| Formula | Space group | Functional | Result |
|---|---|---|---|
| monoclinic ZnCoAs2O7 | P2_1/c | r2SCAN+U | principal component of the electric field gradient at the zinc site -3.10 ×10²¹ V/m²; EFG asymmetry (Zn) 0.44; modulus of the zinc nuclear quadrupole coupling e²Qq/h 9.16 MHz; highest zero-field quadrupole resonance frequency of the Zn nuclei 2.65 MHz; principal component of the electric field gradient at the cobalt site -8.48 ×10²¹ V/m²; EFG asymmetry (Co) 0.66 |
| monoclinic K5PaO5 | C2/m | DFT-r2SCAN | principal component of the electric field gradient at the protactinium site 44.0 ×10²¹ V/m²; EFG asymmetry (Pa) 0.14 |
| orthorhombic C4H12Si | Pnma | r2SCAN+rVV10 | principal component of the electric field gradient at the silicon site 0.193 ×10²¹ V/m²; EFG asymmetry (Si) 0.34 |
| orthorhombic Cr2Pd8Si | Immm | DFT-r2SCAN | principal component of the electric field gradient at the chromium site 0.55 ×10²¹ V/m²; EFG asymmetry (Cr) 0.09; modulus of the chromium nuclear quadrupole coupling e²Qq/h 1.99 MHz; highest zero-field quadrupole resonance frequency of the Cr nuclei 0.996 MHz; principal component of the electric field gradient at the silicon site 4.23 ×10²¹ V/m²; EFG asymmetry (Si) 0.32 |
| monoclinic Li2AgPbCl6 | C2/c | r2SCAN+rVV10 | principal component of the electric field gradient at the lithium site 0.034 ×10²¹ V/m²; EFG asymmetry (Li) 0.67; modulus of the lithium nuclear quadrupole coupling e²Qq/h 0.033 MHz; highest zero-field quadrupole resonance frequency of the Li nuclei 0.018 MHz; principal component of the electric field gradient at the silver site 2.82 ×10²¹ V/m²; EFG asymmetry (Ag) 0.82 |
| Ca8MgN4 | I4/m | DFT-r2SCAN | principal component of the electric field gradient at the magnesium site 0.94 ×10²¹ V/m²; EFG asymmetry (Mg) 0.00; modulus of the magnesium nuclear quadrupole coupling e²Qq/h 4.54 MHz; highest zero-field quadrupole resonance frequency of the Mg nuclei 1.36 MHz; principal component of the electric field gradient at the nitrogen site -1.20 ×10²¹ V/m²; EFG asymmetry (N) 0.50 |
| monoclinic BaMn3(P2O7)2 | P2_1/c | r2SCAN+U | principal component of the electric field gradient at the barium site 5.36 ×10²¹ V/m²; EFG asymmetry (Ba) 0.87; modulus of the barium nuclear quadrupole coupling e²Qq/h 30.6 MHz; highest zero-field quadrupole resonance frequency of the Ba nuclei 17.1 MHz |
| monoclinic MgGaAl3 | P2_1/m | DFT-r2SCAN | principal component of the electric field gradient at the magnesium site 0.46 ×10²¹ V/m²; EFG asymmetry (Mg) 0.27; modulus of the magnesium nuclear quadrupole coupling e²Qq/h 2.22 MHz; highest zero-field quadrupole resonance frequency of the Mg nuclei 0.656 MHz; principal component of the electric field gradient at the gallium site 3.98 ×10²¹ V/m²; EFG asymmetry (Ga) 0.05 |
| Cs3YU2Te6 | C2/m | r2SCAN+rVV10 | principal component of the electric field gradient at the yttrium site 0.173 ×10²¹ V/m²; EFG asymmetry (Y) 0.61 |
| tetragonal NbMn2Pd9 | P4/mmm | DFT-r2SCAN | principal component of the electric field gradient at the niobium site -0.55 ×10²¹ V/m²; EFG asymmetry (Nb) 0.00; modulus of the niobium nuclear quadrupole coupling e²Qq/h 4.24 MHz; highest zero-field quadrupole resonance frequency of the Nb nuclei 0.707 MHz; principal component of the electric field gradient at the manganese site 0.51 ×10²¹ V/m²; EFG asymmetry (Mn) 0.00 |
| orthorhombic FrYSiS4 | P2_12_12_1 | r2SCAN+rVV10 | principal component of the electric field gradient at the francium site 17.0 ×10²¹ V/m²; EFG asymmetry (Fr) 0.32; principal component of the electric field gradient at the yttrium site -3.77 ×10²¹ V/m²; EFG asymmetry (Y) 0.98; principal component of the electric field gradient at the silicon site -1.10 ×10²¹ V/m²; EFG asymmetry (Si) 0.61 |
| trigonal Rb2CuVBr6 | P-3m1 | r2SCAN+U+rVV10 | principal component of the electric field gradient at the bromine site 16.3 ×10²¹ V/m²; EFG asymmetry (Br) 0.94; modulus of the bromine nuclear quadrupole coupling e²Qq/h 121 MHz; highest zero-field quadrupole resonance frequency of the Br nuclei 69.1 MHz |
| orthorhombic La2Mg4FeCu | Amm2 | DFT-r2SCAN | principal component of the electric field gradient at the iron site 7.52 ×10²¹ V/m²; EFG asymmetry (Fe) 0.14; principal component of the electric field gradient at the copper site 5.62 ×10²¹ V/m²; EFG asymmetry (Cu) 0.18; modulus of the copper nuclear quadrupole coupling e²Qq/h 29.9 MHz; highest zero-field quadrupole resonance frequency of the Cu nuclei 15.0 MHz |
| triclinic C13H10CuN2O6 | P-1 | r2SCAN+rVV10 | principal component of the electric field gradient at the copper site -7.92 ×10²¹ V/m²; EFG asymmetry (Cu) 0.05; modulus of the copper nuclear quadrupole coupling e²Qq/h 42.1 MHz; highest zero-field quadrupole resonance frequency of the Cu nuclei 21.1 MHz |
| RaZrSi3O9 | P-6c2 | DFT-r2SCAN | principal component of the electric field gradient at the silicon site 2.73 ×10²¹ V/m²; EFG asymmetry (Si) 0.52 |
| tetragonal MgIr4Sn6 | I-42m | DFT-r2SCAN | principal component of the electric field gradient at the magnesium site 1.75 ×10²¹ V/m²; EFG asymmetry (Mg) 0.00; modulus of the magnesium nuclear quadrupole coupling e²Qq/h 8.44 MHz; highest zero-field quadrupole resonance frequency of the Mg nuclei 2.53 MHz |
| orthorhombic YMg2Zn | Cmcm | DFT-r2SCAN | principal component of the electric field gradient at the zinc site -3.63 ×10²¹ V/m²; EFG asymmetry (Zn) 0.08; modulus of the zinc nuclear quadrupole coupling e²Qq/h 10.7 MHz; highest zero-field quadrupole resonance frequency of the Zn nuclei 3.21 MHz |
| Cs3AcO3 | Imma | r2SCAN+rVV10 | principal component of the electric field gradient at the actinium site 69.0 ×10²¹ V/m²; EFG asymmetry (Ac) 0.79 |
| Mn4TiS8 | R-3m | DFT-r2SCAN | principal component of the electric field gradient at the titanium site -1.65 ×10²¹ V/m²; EFG asymmetry (Ti) 0.00; modulus of the titanium nuclear quadrupole coupling e²Qq/h 9.86 MHz; highest zero-field quadrupole resonance frequency of the Ti nuclei 2.11 MHz |
| RbAcSiTe4 | P21/m | r2SCAN+rVV10 | principal component of the electric field gradient at the silicon site 0.67 ×10²¹ V/m²; EFG asymmetry (Si) 0.73 |
| NaSn2SbBr8 | P2/m | r2SCAN+rVV10 | principal component of the electric field gradient at the antimony site 2.76 ×10²¹ V/m²; EFG asymmetry (Sb) 0.59; modulus of the antimony nuclear quadrupole coupling e²Qq/h 36.3 MHz; highest zero-field quadrupole resonance frequency of the Sb nuclei 10.3 MHz |
| monoclinic Na2Pd2USe4 | C2/m | DFT-r2SCAN | principal component of the electric field gradient at the sodium site -0.39 ×10²¹ V/m²; EFG asymmetry (Na) 0.08; modulus of the sodium nuclear quadrupole coupling e²Qq/h 0.983 MHz; highest zero-field quadrupole resonance frequency of the Na nuclei 0.492 MHz |
| TaWO6 | Fm-3m | DFT-r2SCAN | principal component of the electric field gradient at the tantalum site 0.00 ×10²¹ V/m²; principal component of the electric field gradient at the tungsten site 0.00 ×10²¹ V/m²; principal component of the electric field gradient at the oxygen site 0.26 ×10²¹ V/m²; EFG asymmetry (O) 0.00; modulus of the oxygen nuclear quadrupole coupling e²Qq/h 0.159 MHz; highest zero-field quadrupole resonance frequency of the O nuclei 0.048 MHz |
| monoclinic InBr2Cl | Cm | r2SCAN+rVV10 | principal component of the electric field gradient at the indium site -0.92 ×10²¹ V/m²; EFG asymmetry (In) 0.93; modulus of the indium nuclear quadrupole coupling e²Qq/h 17.2 MHz; highest zero-field quadrupole resonance frequency of the In nuclei 2.65 MHz; principal component of the electric field gradient at the chlorine site -12.5 ×10²¹ V/m²; EFG asymmetry (Cl) 0.57 |